DFT results

Calculations on W2Ta in Fmmm, orthorhombic (uniaxial strain ∥ [010]: +0.75%) with PBE yield a distance from Ta to its farthest first-shell neighbor of 2.811 Å and an average lateral strain of -0.240 %. With HSE06, we obtain for a sheet of GaAlO3 (remark: doubtful) an IP of 9.70 eV. With r2SCAN, we obtain for TiRuS4 in Cmmm, orthorhombic (external pressure of 5 GPa) a density of states N(E) averaged over approximately EF ± 0.2 eV of 0.556 states/eV per atom. Calculations on PbSi5C3Ge3 in P3m1 (at 4 GPa) with rev-vdW-DF2 yield a volume strain εV of -5.316 %. With MACE-MPA-0+D3(BJ) (machine-learned potential), we obtain for ordered In0.5Al0.5N in Cm, monoclinic (uniaxial strain ∥ [100]: +3%) a ΔE vs. the undeformed cell of 7.181 meV/atom and a uniaxial stress (tension positive) of 5.948 GPa. With PBE0@PBE, we obtain for AlAsO4 in P3121 (+3% biaxial strain in the (0001) plane) a theoretical band gap of 6.69 eV. With r²SCAN+D3(BJ), we obtain for HfPtSSe3 in P3m1 a ΔHf of -1.08 eV/atom. With LDA, we obtain for Sn2Nb in Fddd, orthorhombic (uniaxial strain ∥ [010]: +1%) a distance from Nb to its farthest first-shell neighbor of 2.928 Å and an average lateral strain of -0.313 %.